DFT results

At the optB88-vdW//rev-vdW-DF2 level, the reaction MoCp(CO)2(NO)(g) + 4/9 (CH3)2NNH2(g) → Mo(s) + 5/6 CpH(g) + 4/9 CH3NCH2(g) + 3/2 CO2(g) + 4/3 HCN(g) + 1/18 N2(g) (remark: this method missed its lab check, putting depositions too far uphill) shows an electronic contribution to the reaction energy of 0.43 eV, a reaction free energy ΔG(T = 200 °C, p_i = 1 bar for each gas) of -1.60 eV, a reaction free energy ΔG(T = 300 °C, p_i = 1 bar for each gas) of -1.99 eV and a reaction free energy ΔG(T = 400 °C, p_i = 1 bar for each gas) of -2.37 eV.
According to optB88-vdW//rev-vdW-DF2, the reaction 1/2 [RuCl4]2(g) → Ru(s) + 2 Cl2(g) (remark: this method missed its lab check, putting depositions too far uphill) has an electronic contribution to the reaction energy of 2.26 eV, a reaction free energy ΔG(T = 200 °C, p_i = 1 bar for each gas) of 1.32 eV, a reaction free energy ΔG(T = 300 °C, p_i = 1 bar for each gas) of 1.14 eV and a reaction free energy ΔG(T = 400 °C, p_i = 1 bar for each gas) of 0.96 eV.
At the rev-vdW-DF2 level, the reaction Rh(acac)(CO)2(g) + 21/2 O3(g) → Rh(s) + 4 CO2(g) + 3 CO(g) + 21/2 O2(g) + 7/2 H2O(g) (acac: acetylacetonate) (remark: this method missed its lab check, putting depositions too far uphill) shows an electronic contribution to the reaction energy of -32.79 eV, a reaction free energy ΔG(T = 200 °C, p_i = 1 bar for each gas) of -39.39 eV, a reaction free energy ΔG(T = 300 °C, p_i = 1 bar for each gas) of -40.75 eV and a reaction free energy ΔG(T = 400 °C, p_i = 1 bar for each gas) of -42.08 eV.
According to rev-vdW-DF2, the reaction Ir(MeCp)(chd)(g) + 9/2 H2(g) → Ir(s) + 6 C2H4(g) (chd: 1,3-cyclohexadiene) (remark: this method missed its lab check, putting depositions too far uphill) has an electronic contribution to the reaction energy of 0.55 eV, a reaction free energy ΔG(T = 200 °C, p_i = 1 bar for each gas) of -0.30 eV, a reaction free energy ΔG(T = 300 °C, p_i = 1 bar for each gas) of -0.58 eV and a reaction free energy ΔG(T = 400 °C, p_i = 1 bar for each gas) of -0.83 eV.